DFT results

* PdPt2Te6 (R-3): PET-OMAD-S (machine-learned potential) shear modulus (Hill average) 30.60 GPa, Young's modulus (Hill average) 80.54 GPa, highest zone-centre vibration of the computed cell 177.0 cm⁻¹, energy of mixing from PdTe2 and PtTe2 in the P-3m1 structure 3.105 meV/atom, Poisson's ratio (Hill average) 0.316, longitudinal speed of sound in a polycrystal 3.426 km/s